First-principles data

Calculations on La2Rh3PdGa4 (P-4m2) with DFT (r2SCAN) yield a σ_abs/V for a small spherical nanoparticle in water at λ = 400–700 nm of 19 μm²/μm³ and a σ_abs/V for a small spherical nanoparticle in water at λ = 700–1350 nm of 6.0 μm²/μm³.